r2SCAN+rVV10 with HSE06 band edges gives K3OI(100) (Pm-3m)/Cu3VS4(100) (P-43m) a ΔE_v (K3OI relative to Cu3VS4) of 0.593 eV and a ΔE_c (K3OI relative to Cu3VS4) of 0.947 eV.
r2SCAN+rVV10 with HSE06 band edges predicts that Pnma MoO3(100) on C2/c VS4(11-1) has a ΔE_v (MoO3 relative to VS4) of -2.74 eV and a ΔE_c (MoO3 relative to VS4) of -1.10 eV.